Simulation summary

r2SCAN+rVV10 predicts that a single Mn adatom on bare AlN(10-10) (unreacted with the surface) (remark: this method missed its lab check) has a binding energy against the free atom (positive if bound) of 2.27 eV. PBEsol gives polar orthorhombic (Pca21) HfO2 ((101) film at -1% biaxial strain, uniform polarization reversal with the polar and spacer layers swapping roles) (remark: the same calculation in r2SCAN+rVV10 missed its lab check; real films switch at far lower fields) an intrinsic coercive field from the path's steepest slope (forward) of 13.7 MV/cm and an intrinsic coercive field from the path's steepest slope (backward) of 13.6 MV/cm.